When a-HfYOx (Hf:Y = 87:13) is calculated with r²SCAN+rVV10 (remark: a learned potential made the glass), the mass per unit volume is 9.056 g/cm3, the E-modulus is 158 GPa, the average cation coordination number is 6.53, the mean nearest-neighbour bond distance is 2.136 Å and the formation energy E_f is -3.76 eV/atom.

We ran r²SCAN+rVV10 on amorphous Zn70In13Ga12Sn5 oxide (remark: a learned potential made the glass) and found that its mass per unit volume is 5.834 g/cm3, its E-modulus is 100 GPa, its average cation coordination number is 4.46, its mean nearest-neighbour bond distance is 2.004 Å and its formation energy E_f is -1.66 eV/atom.

We ran r²SCAN+rVV10 on a-Hf0.53Al0.38Ta0.09Ox (remark: a learned potential made the glass) and found that its mass per unit volume is 7.351 g/cm3, its E-modulus is 147 GPa, its average cation coordination number is 5.65, its mean nearest-neighbour bond distance is 2.001 Å and its formation energy E_f is -3.47 eV/atom.

We ran r²SCAN+rVV10 on amorphous indium zinc tin oxide (In0.75Zn0.19Sn0.06O1.435) (remark: a learned potential made the glass) and found that its mass per unit volume is 6.710 g/cm3, its E-modulus is 110 GPa, its average cation coordination number is 5.41, its mean nearest-neighbour bond distance is 2.131 Å and its formation energy E_f is -1.74 eV/atom.

When a-Ga0.41Sn0.38Zn0.21Ox is calculated with r²SCAN+rVV10 (remark: a learned potential made the glass), the mass per unit volume is 5.949 g/cm3, the E-modulus is 120 GPa, the average cation coordination number is 5.08, the mean nearest-neighbour bond distance is 1.991 Å and the formation energy E_f is -1.82 eV/atom.

We ran r²SCAN+rVV10 on amorphous Si39Bi33Pb28 oxide (remark: a learned potential made the glass) and found that its mass per unit volume is 6.456 g/cm3, its E-modulus is 46.0 GPa, its average cation coordination number is 4.65, its mean nearest-neighbour bond distance is 2.127 Å and its formation energy E_f is -2.08 eV/atom.

When a-Zr0.66Al0.22Ti0.12Ox is calculated with r²SCAN+rVV10 (remark: a learned potential made the glass), the mass per unit volume is 4.918 g/cm3, the E-modulus is 144 GPa, the average cation coordination number is 6.03, the mean nearest-neighbour bond distance is 2.058 Å and the formation energy E_f is -3.53 eV/atom.

We ran r²SCAN+rVV10 on a-Ga–Sb–Te (11 at.% Ga, 25 at.% Sb and 64 at.% Te) (remark: a learned potential made the glass) and found that its mass per unit volume is 5.666 g/cm3, its E-modulus is 20.9 GPa, its average CN is 2.75, its mean nearest-neighbour bond distance is 2.813 Å and its formation energy E_f is -0.0730 eV/atom.

When a-Hf-La-O-N (cation ratio Hf:La = 77:23, N/(N+O) = 0.3) is calculated with r²SCAN+rVV10 (remark: a learned potential made the glass), the mass per unit volume is 8.752 g/cm3, the E-modulus is 125 GPa, the average cation coordination number is 6.01, the mean nearest-neighbour bond distance is 2.220 Å and the formation energy E_f is -3.09 eV/atom.

When amorphous Si oxynitride with 51% N is calculated with r²SCAN+rVV10 (remark: a learned potential made the glass), the mass per unit volume is 2.740 g/cm3, the E-modulus is 157 GPa, the average cation coordination number is 3.99, the mean nearest-neighbour bond distance is 1.694 Å and the formation energy E_f is -1.85 eV/atom.

When a-In-Zn-O (cation ratio In:Zn = 94:6) is calculated with r²SCAN+rVV10 (remark: a learned potential made the glass), the mass per unit volume is 6.791 g/cm3, the E-modulus is 109 GPa, the average cation coordination number is 5.49, the mean nearest-neighbour bond distance is 2.152 Å and the formation energy E_f is -1.76 eV/atom.

We ran r²SCAN+rVV10 on a-Sb–Te–Se (49 at.% Sb, 24 at.% Te and 27 at.% Se) (remark: a learned potential made the glass) and found that its mass per unit volume is 5.651 g/cm3, its E-modulus is 21.9 GPa, its average CN is 2.64, its mean nearest-neighbour bond distance is 2.791 Å and its formation energy E_f is -0.0570 eV/atom.

We ran DFT (r2SCAN) on Fe–Co–B metallic glass (51 at.% Fe, 25 at.% Co and 24 at.% B) (remark: a learned potential made the glass) and found that its mass per unit volume is 7.574 g/cm3, its average CN is 12.1, its mean nearest-neighbour bond distance is 2.429 Å and its formation energy E_f is -0.00928 eV/atom.

When a-Hf0.35Al0.31Si0.26Zr0.08Ox is calculated with r²SCAN+rVV10 (remark: a learned potential made the glass), the mass per unit volume is 5.408 g/cm3, the E-modulus is 118 GPa, the average cation coordination number is 5.13, the mean nearest-neighbour bond distance is 1.926 Å and the formation energy E_f is -3.34 eV/atom.

We ran r²SCAN+rVV10 on a-Ta0.62Ti0.38Ox (remark: a learned potential made the glass) and found that its mass per unit volume is 6.415 g/cm3, its E-modulus is 93.4 GPa, its average cation coordination number is 5.52, its mean nearest-neighbour bond distance is 1.935 Å and its formation energy E_f is -3.11 eV/atom.

We ran r²SCAN+rVV10 on amorphous Sb49Ge19Te32 (remark: a learned potential made the glass) and found that its mass per unit volume is 5.936 g/cm3, its E-modulus is 31.5 GPa, its average CN is 3.02, its mean nearest-neighbour bond distance is 2.808 Å and its formation energy E_f is 0.0791 eV/atom.

When Ca–W–Zr metallic glass (50 at.% Ca, 28 at.% W and 22 at.% Zr) is calculated with DFT (r2SCAN) (remark: a learned potential made the glass), the mass per unit volume is 4.965 g/cm3, the average CN is 12.2, the mean nearest-neighbour bond distance is 3.455 Å and the formation energy E_f is 0.326 eV/atom.

When a-Si–S (29 at.% Si and 71 at.% S) is calculated with r²SCAN+rVV10 (remark: a learned potential made the glass), the mass per unit volume is 1.781 g/cm3, the E-modulus is 8.94 GPa, the average CN is 2.58, the mean nearest-neighbour bond distance is 2.129 Å and the formation energy E_f is -0.563 eV/atom.

When a-Al0.52Si0.37K0.11Ox is calculated with r²SCAN+rVV10 (remark: a learned potential made the glass), the mass per unit volume is 2.543 g/cm3, the E-modulus is 81.4 GPa, the average cation coordination number is 4.45, the mean nearest-neighbour bond distance is 1.926 Å and the formation energy E_f is -3.05 eV/atom.

We ran r²SCAN+rVV10 on a-In0.74Al0.13Hf0.13Ox (remark: a learned potential made the glass) and found that its mass per unit volume is 6.832 g/cm3, its E-modulus is 119 GPa, its average cation coordination number is 5.56, its mean nearest-neighbour bond distance is 2.113 Å and its formation energy E_f is -2.24 eV/atom.

When a-Sn0.58Ga0.22Al0.2Ox is calculated with r²SCAN+rVV10 (remark: a learned potential made the glass), the mass per unit volume is 5.814 g/cm3, the E-modulus is 135 GPa, the average cation coordination number is 5.43, the mean nearest-neighbour bond distance is 1.992 Å and the formation energy E_f is -2.05 eV/atom.

We ran a learned potential on a-Al-Si-O-N (cation ratio Al:Si = 51:49, N/(N+O) = 0.11) and found that its density (d) is 2.634 g/cm3, its total atomic number density is 78.50 atoms/nm³ and its average cation coordination number is 4.166.

We ran a learned potential on amorphous As19S81 and found that its density (d) is 2.438 g/cm3, its total atomic number density is 36.51 atoms/nm³ and its mean coordination number (MCN) is 2.188.

When amorphous Ta46Ti31Pb23 oxide is calculated with r²SCAN+rVV10 (remark: a learned potential made the glass), the mass per unit volume is 6.825 g/cm3, the E-modulus is 69.2 GPa, the average cation coordination number is 5.67, the mean nearest-neighbour bond distance is 2.097 Å and the formation energy E_f is -2.86 eV/atom.

We ran a learned potential on amorphous La50Al38Si12 oxide and found that its density (d) is 4.760 g/cm3, its total atomic number density is 67.93 atoms/nm³ and its average cation coordination number is 5.574.

We ran r²SCAN+rVV10 on amorphous tin zinc indium oxide (Sn0.38Zn0.34In0.28O1.52) (remark: a learned potential made the glass) and found that its mass per unit volume is 6.456 g/cm3, its E-modulus is 110 GPa, its average cation coordination number is 5.31, its mean nearest-neighbour bond distance is 2.075 Å and its formation energy E_f is -1.72 eV/atom.

When Co–Ta–Zr metallic glass (70 at.% Co, 18 at.% Ta and 12 at.% Zr) is calculated with DFT (r2SCAN) (remark: a learned potential made the glass), the mass per unit volume is 10.53 g/cm3, the average CN is 12.3, the mean nearest-neighbour bond distance is 2.668 Å and the formation energy E_f is -0.00442 eV/atom.

We ran r²SCAN+rVV10 on a-Hf0.74Si0.19Al0.07Ox (remark: a learned potential made the glass) and found that its mass per unit volume is 7.466 g/cm3, its E-modulus is 120 GPa, its average cation coordination number is 5.67, its mean nearest-neighbour bond distance is 2.020 Å and its formation energy E_f is -3.52 eV/atom.

We ran r²SCAN+rVV10 on amorphous Al84Nb16 oxide (remark: a learned potential made the glass) and found that its mass per unit volume is 3.664 g/cm3, its E-modulus is 158 GPa, its average cation coordination number is 4.90, its mean nearest-neighbour bond distance is 1.853 Å and its formation energy E_f is -3.15 eV/atom.

We ran r²SCAN+rVV10 on a-Ge–Te–Se (15 at.% Ge, 40 at.% Te and 45 at.% Se) (remark: a learned potential made the glass) and found that its mass per unit volume is 4.897 g/cm3, its E-modulus is 16.0 GPa, its average CN is 2.38, its mean nearest-neighbour bond distance is 2.535 Å and its formation energy E_f is -0.0291 eV/atom.

We ran DFT (r2SCAN) on amorphous Ni82W18 (remark: a learned potential made the glass) and found that its mass per unit volume is 11.70 g/cm3, its average CN is 12.2, its mean nearest-neighbour bond distance is 2.519 Å and its formation energy E_f is 0.119 eV/atom.

We ran r²SCAN+rVV10 on a-Ge–Se (21 at.% Ge and 79 at.% Se) (remark: a learned potential made the glass) and found that its mass per unit volume is 4.176 g/cm3, its E-modulus is 13.7 GPa, its average CN is 2.42, its mean nearest-neighbour bond distance is 2.375 Å and its formation energy E_f is -0.104 eV/atom.